{"formula": "gas-phase dissociative ionization e⁻ + ZnMe(CF3) → ZnMe + CF3⁺ + 2 e⁻", "xc": "ωB97M-V//ωB97X-D3(BJ)", "remark": "not checked against measurements", "thermochemical reaction threshold ΔE(0 K) [eV]": 12.20}
{"formula": "gas-phase dissociative electron attachment e⁻ + BiPh3 → BiPh2⁻ + Ph", "xc": "ωB97M-V//ωB97X-D3(BJ)", "remark": "not checked against measurements", "thermochemical reaction threshold ΔE(0 K) [eV]": 1.21}
{"formula": "the gas-phase dissociative electron attachment e⁻ + Sn(O)Me2 → SnMe2 + O⁻", "xc": "r²SCAN-D4//ωB97X-D3(BJ)", "remark": "not checked against measurements", "thermochemical reaction threshold ΔE(0 K) [eV]": 2.31}
{"formula": "gas-phase ion-pair formation e⁻ + MoO2(OMe) → MoO2⁻ + OCH3⁺ (rearranged) + e⁻", "xc": "CCSD(T)//ωB97X-D3(BJ)", "remark": "not checked against measurements; some of this molecule's thresholds have a large triples correction", "thermochemical reaction threshold ΔE(0 K) [eV]": 9.63}